Simulation summary

Within r2SCAN meta-GGA, Sr₂NbO₄ (I4/mmm, tetragonal) is found to have a Sr 4d partial density of states at the Fermi level per eV per Sr atom of 0.064, a Nb 4d partial density of states at the Fermi level per eV per Nb atom of 1.22 and an O 2p partial density of states at the Fermi level per eV per O atom of 0.068.

Within r2SCAN meta-GGA, Sr₂Au₂Al₃ (C2/m, monoclinic) is found to have a Sr 4d partial density of states at the Fermi level per eV per Sr atom of 0.60, an Au 5d partial density of states at the Fermi level per eV per Au atom of 0.10 and an Al 3p partial density of states at the Fermi level per eV per Al atom of 0.47.

Within r2SCAN meta-GGA, ordered RhSb₀.₅As₀.₅ (P2₁/m, monoclinic) is found to have a Rh 4d partial density of states at the Fermi level per eV per Rh atom of 0.58, a Sb 5s partial density of states at the Fermi level per eV per Sb atom of 0.074, a Sb 5p partial density of states at the Fermi level per eV per Sb atom of 0.22, an As 4s partial density of states at the Fermi level per eV per As atom of 0.082 and an As 4p partial density of states at the Fermi level per eV per As atom of 0.25.

Within r2SCAN meta-GGA, Pt₁₂Si₅ (I4/m, tetragonal) is found to have a Pt 5d partial density of states at the Fermi level per eV per Pt atom of 0.32 and a Si 3p partial density of states at the Fermi level per eV per Si atom of 0.23.